Calculated properties

crystal & symmetry & case & theory & remark & formation energy [eV] \\
\hline
ZnCoY$_{2}$ & No. 123 & neutral V$_{Zn}$ defect, 32-atom supercell, elemental reference states & SOGGA & doubtful: it includes the strain energy of another functional's geometry & 1.33 \\